Calculated properties

Calculations on the reaction OH* + tBuOH → OtBu* + H2O (surface group's replacement) on hydroxyl-terminated hexagonal La2O3(0001) with a surface OH density of 10.0 nm⁻² (1.20 nm² cell) with r²SCAN+rVV10 (remark: the product isn't quite the equation's) yield a zero-point energy correction to the reaction energy from the separated reactants to the separated products of -0.06 eV.
With hybrid DFT (HSE06), we obtain for interstitial oxygen near the interface of amorphous Al2O3 on (-201) β-Ga2O3 (4.2 Å into the β-Ga2O3 from interface 1, bonded to 2 O at charge +2, bonded to 3 Ga at charge -2) (remark: one site in one model; shallow levels aren't counted; its depth differs with its charge) a favoured charge state q at EF = E_VBM of β-Ga2O3 of 2 e and a most stable charge state q with Fermi level at the conduction-band minimum of β-Ga2O3 of -2 e.
With transition-state theory with Eckart tunneling on ωB97M-V//ωB97X-D3(BJ), we obtain for the gas-phase ligand exchange Ru(Me-amd)2(CO)2 + SiH2I2 → Ru(Me-amd)I(CO)2 + SiH2IN(C(CH3)(NCH3))(CH3) (Me-amd: N,N'-dimethylacetamidinate) (remark: not checked against measurements; overstated, as the saddle lies below the reactants) a high-pressure-limit log₁₀(reaction efficiency per collision) at 100 °C of -5.8, a high-pressure-limit log₁₀(reaction efficiency per collision) at 200 °C of -6.2, a high-pressure-limit log₁₀(reaction efficiency per collision) at 300 °C of -6.5 and a high-pressure-limit log₁₀(reaction efficiency per collision) at 400 °C of -6.6.
Calculations on interstitial C next to interstitial O in 4H-SiC in P63mc (net spin 1 μB at charge -1 and 0 μB at charge -2) with DD-r²SCAN yield a generalised configuration coordinate offset ΔQ between the -1 and -2 charge states of 2.92 amu^½ Å and a peak atomic displacement for the -1/-2 charge-state pair of 0.45 angstrom.
With r²SCAN on rescaled PBEsol geometries, we obtain for an unsupported (111) film with a thickness of 1.8 nm, made of Ni in Fm-3m, cubic (9 atomic layers) (remark: not checked against measurements) an E − E_bulk per atom at 0 K of 0.153 eV/atom and a (E − E_bulk)/A at 0 K (A the nominal surface area) of 2.10 J m⁻².
With HSE06 ΔSCF on r²SCAN+rVV10 geometries, we obtain for a C atom (in CHO; bonded to H and O, and to N of the surface) of reacted HCOOH (split into OH (on Si) and CHO (on N and Si)) on bare β-Si3N4(0001) (coverage 0.67 per nm²) (remark: not checked against measurements; the surface is metastable, as it has a lower form; other products may be lower; less sure, as electrons probably drifted into a level that the hole pulls down) a C 1s core-level binding energy shift ΔEB referenced to C coordinated by H and 2 O in the free HCOOH molecule of -1.73 eV.
With DFT (r2SCAN), we obtain for the C_Ni–O_Ni defect pair, with both C and O off-center, in NiAl in Pm-3m, cubic (CsCl type structure, 108-site supercell, 2.79 Å apart, on lattice sites 4.05 Å apart, sharing 2 host neighbours, C beside 1 Ni and 4 Al, O beside 4 Al and 1 Ni) a shortest oxygen-aluminum distance of 1.96 angstrom and a distance of the oxygen atom from its nominal lattice position of 1.20 angstrom.
With optB88-vdW//rev-vdW-DF2, we obtain for the elementary step MoOCl4* → MoOCl3* + Cl* on the Si termination of Mo3Si(110) at 14.8 nm⁻² H precoverage (1.35 nm² cell) (remark: the same calculation in rev-vdW-DF2 missed its lab check on clean surfaces' barriers; the saddle has no imaginary mode on a rigid slab; the layer rearranges into a higher form than its reference, and a lower one may exist; any barrier to entering the layer is left out) an ETS − E(gas-phase reactant) of -2.68 eV.
With scalar-relativistic LDA, we obtain for a free pair of neutral osmium and mercury atoms (lowest electronic state found, spin-unrestricted) (remark: unlike r2SCAN's) a net number of unpaired spins at a separation of 0.8 Å of 0.00, a net number of unpaired spins at a separation of 2 Å of 2 and a net number of unpaired spins at a separation of 2.2 Å of 2.
Calculations on a nearest-neighbor Se_Si–Ge_Si pair in diamond cubic Si (charge +1, spin 1/2, about C3v symmetry, nucleus: Se with 3 Si at 2.49 to 2.51 Å and 1 Ge at 2.66 Å, part of the defect, 2.66 Å from the atom with the most spin) with hybrid DFT (HSE06) (remark: probably depends on the cell's size) yield a local spin population from Voronoi analysis of 0.026 electrons, a PAW-sphere s spin population of the atom of 0.050 electrons, a net p-electron spin within the atom's projector augmented-wave sphere of -0.027 electrons and an integrated d spin density inside the atomic PAW sphere of 0.001 electrons.
With rev-vdW-DF2, we obtain for the reaction Al(N(CH3)2)I2* → Al(N(CH3)2)I* + I* on Al/Cu-terminated η2-CuAl(001) (axes b < c < a) a TS Al···I distance (bond cleavage) of 4.02 angstrom, an absolute value of the transition-state imaginary frequency, frozen slab of 21 cm⁻¹, a net charge on the adsorbate at the saddle point (Bader partitioning) of -0.57 e and a ZPE difference between transition state and initial state of -0.02 eV.
Calculations on the ligand transfer F* + AlH(CH3)2 → H* + AlF(CH3)2, which hands H to the added Al atom (originally bonded to 5 F) on α-AlF3(01-12) with one extra AlF3 formula unit (1.92 nm² cell) with RPBE//r²SCAN+rVV10 (remark: not checked against measurements) yield a lowest bound-state energy found, referenced to the separated reactants of -1.91 eV and an E(separated products) − E(most strongly bound state found) of 1.62 eV.
Calculations on an In atom (bonded to 5 O at 2.05 to 2.28 Å) in amorphous In-Zn oxide (In:Zn = 2:1) (defect-free, quenched sample 5) with LAK on r²SCAN geometries (remark: such values missed their lab check, which had only other elements; a learned potential made the glass) yield a ¹¹⁵In quadrupolar coupling constant C_Q of -250 MHz.
With r²SCAN+rVV10//rev-vdW-DF2, we obtain for the elementary step RuF5* + H* ⟶ RuF4* + HF* on H-precovered Ru(0001) at 11.8 H per nm² (1.02 nm² cell) (remark: the same calculation in rev-vdW-DF2 missed its lab check on clean surfaces' barriers; only an estimate, as no saddle converged; the clean surface's value is doubtful) a ΔEa,app (covered − clean), with gas-phase reference states of 1.76 eV.
With DD-PBE0 on HSE06 geometries, we obtain for a nearest-neighbor C_O–C_O pair in polar orthorhombic HfO2 in Pca21, orthorhombic (charge +1, spin 1/2, on the O site with 4 Hf at a mean 2.18 Å and the O site with 4 Hf at a mean 2.18 Å, about C1 symmetry, nucleus: C with 1 C at 1.31 Å and 4 Hf at 2.26 to 2.86 Å, part of the defect, 1.31 Å from the atom with the most spin) (remark: the electron may be partly the host's own) an isotropic ¹³C hyperfine coupling constant of -8.53 MHz, a ¹³C anisotropic hyperfine parameter b (A∥ = a + 2b) of 22.4 MHz and a local spin population from Voronoi analysis of 0.244 electrons.
With r²SCAN+rVV10, we obtain for a Cl atom (bonded to Hf; accepting an H bond from O; one of 2 alike) of intact adsorbed HfCl4 on Al2O3(0001) (α phase, hydroxylated, terminal OH: 5.1 nm⁻², bridging OH: 5.1 nm⁻²) (coverage 0.73 per nm²) (remark: a bond of the surface opens) a Cl-Hf bond distance of 2.41 angstrom, an accepted H-bond length (H···acceptor, O donor) of 2.41 angstrom and a vertical offset Δz from the highest non-H atom of the pre-adsorption surface of 0.9 angstrom.